Compound; Symmetry; Functional; Result
Ag2FeInO4; P-3m1; r²SCAN+U; "average QTAIM atomic volume of Ag 19.8 Å³; average QTAIM atomic volume of Fe 8.2 Å³; average QTAIM atomic volume of In 11.1 Å³; average QTAIM atomic volume of O 12.5 Å³"
Tutton salt Tl2Mg(SO4)2·6H2O; -; DFT-r2SCAN; "average QTAIM atomic volume of Tl 31.2 Å³; average QTAIM atomic volume of Mg 4.6 Å³; average QTAIM atomic volume of H 1.7 Å³; average QTAIM atomic volume of S 3.6 Å³; average QTAIM atomic volume of O 17.3 Å³"
Ag2Bi2S3Cl2; P-1; DFT-r2SCAN; "average QTAIM atomic volume of Ag 19.5 Å³; average QTAIM atomic volume of Bi 23.8 Å³; average QTAIM atomic volume of S 24.5 Å³; average QTAIM atomic volume of Cl 29.7 Å³"
BaSc2As2; I4/mmm; r²SCAN+rVV10; "average QTAIM atomic volume of Ba 29.7 Å³; average QTAIM atomic volume of Sc 13.4 Å³; average QTAIM atomic volume of As 38.4 Å³"
Eu3P3N7; P2/c, No. 13; DFT-r2SCAN; "average QTAIM atomic volume of Eu 18.7 Å³; average QTAIM atomic volume of P 3.4 Å³; average QTAIM atomic volume of N 15.1 Å³"
YCo2Ga; R-3m, No. 166; DFT-r2SCAN; "average QTAIM atomic volume of Y 17.8 Å³; average QTAIM atomic volume of Co 17.5 Å³; average QTAIM atomic volume of Ga 19.3 Å³"
Pd9PtGa2; P4/mmm, No. 123; DFT-r2SCAN; "average QTAIM atomic volume of Pd 15.1 Å³; average QTAIM atomic volume of Pt 17.1 Å³; average QTAIM atomic volume of Ga 11.8 Å³"
RbAuUSe3; Cmcm, No. 63; r²SCAN+rVV10; "average QTAIM atomic volume of Rb 27.1 Å³; average QTAIM atomic volume of Au 23.7 Å³; average QTAIM atomic volume of U 20.4 Å³; average QTAIM atomic volume of Se 32.3 Å³"
K2Y2ZrS6; C2/m, No. 12; r²SCAN+rVV10; "average QTAIM atomic volume of K 21.5 Å³; average QTAIM atomic volume of Y 14.3 Å³; average QTAIM atomic volume of Zr 12.5 Å³; average QTAIM atomic volume of S 33.4 Å³"
K2Pt(CN)6; P-31m; DFT-r2SCAN; "average QTAIM atomic volume of K 21.5 Å³; average QTAIM atomic volume of Pt 14.4 Å³; average QTAIM atomic volume of C 11.3 Å³; average QTAIM atomic volume of N 24.4 Å³"
UNbB4; P6/mmm; DFT-r2SCAN; "average QTAIM atomic volume of U 16.8 Å³; average QTAIM atomic volume of Nb 11.4 Å³; average QTAIM atomic volume of B 8.2 Å³"
C8H10CdClN5O2S2; P21, No. 4; r²SCAN+rVV10; "average QTAIM atomic volume of Cd 15.3 Å³; average QTAIM atomic volume of C 8.5 Å³; average QTAIM atomic volume of O 16.1 Å³; average QTAIM atomic volume of N 14.6 Å³; average QTAIM atomic volume of H 4.3 Å³; average QTAIM atomic volume of S 24.1 Å³"
YSc2Zr3N6; C2/m, No. 12; DFT-r2SCAN; "average QTAIM atomic volume of Y 12.2 Å³; average QTAIM atomic volume of Sc 9.2 Å³; average QTAIM atomic volume of Zr 11.3 Å³; average QTAIM atomic volume of N 13.7 Å³"
NaTi3F10; Fdd2, No. 43; r²SCAN+U; "average QTAIM atomic volume of Na 9.2 Å³; average QTAIM atomic volume of Ti 8.1 Å³; average QTAIM atomic volume of F 16.6 Å³"
Y2IrAgAl4; Amm2; DFT-r2SCAN; "average QTAIM atomic volume of Y 16.0 Å³; average QTAIM atomic volume of Ir 37.6 Å³; average QTAIM atomic volume of Ag 29.8 Å³; average QTAIM atomic volume of Al 13.7 Å³"
LaRhO3; Pnma; DFT-r2SCAN; "average QTAIM atomic volume of La 17.1 Å³; average QTAIM atomic volume of Rh 11.7 Å³; average QTAIM atomic volume of O 11.3 Å³"
Sr2PN3; Cmce; DFT-r2SCAN; "average QTAIM atomic volume of Sr 16.8 Å³; average QTAIM atomic volume of P 3.9 Å³; average QTAIM atomic volume of N 16.4 Å³"
KEr(SeO4)2; P-3, No. 147; DFT-r2SCAN; "average QTAIM atomic volume of K 20.7 Å³; average QTAIM atomic volume of Er 12.8 Å³; average QTAIM atomic volume of Se 8.5 Å³; average QTAIM atomic volume of O 18.2 Å³"
MgTiAuIn; P4mm, No. 99; DFT-r2SCAN; "average QTAIM atomic volume of Mg 6.4 Å³; average QTAIM atomic volume of Ti 12.2 Å³; average QTAIM atomic volume of Au 27.9 Å³; average QTAIM atomic volume of In 29.7 Å³"
Sr2Cu4BiSb3; P-4m2, No. 115; DFT-r2SCAN; "average QTAIM atomic volume of Sr 19.8 Å³; average QTAIM atomic volume of Cu 17.1 Å³; average QTAIM atomic volume of Bi 29.5 Å³; average QTAIM atomic volume of Sb 30.8 Å³"
CuNi6S8; R-3, No. 148; DFT-r2SCAN; "average QTAIM atomic volume of Cu 15.5 Å³; average QTAIM atomic volume of Ni 10.0 Å³; average QTAIM atomic volume of S 20.2 Å³"
CaGa2Te4; I-4, No. 82; r²SCAN+rVV10; "average QTAIM atomic volume of Ca 16.3 Å³; average QTAIM atomic volume of Ga 17.5 Å³; average QTAIM atomic volume of Te 44.5 Å³"
V2Te3; P-1; DFT-r2SCAN; "average QTAIM atomic volume of V 12.1 Å³; average QTAIM atomic volume of Te 34.0 Å³"
ZrNbMn2; P4/mmm, No. 123; DFT-r2SCAN; "average QTAIM atomic volume of Zr 17.8 Å³; average QTAIM atomic volume of Nb 16.8 Å³; average QTAIM atomic volume of Mn 17.5 Å³"